Calculations on GaIrLaN in P4/nmm, no. 129 with DFT-LDA yield a V/N of 16.7 Å^3/atom.
With HISS, we obtain for ZnGe in Cm (remark: doubtful) a mean Fermi velocity ⟨vF⟩ of 8.387 10⁵ m/s.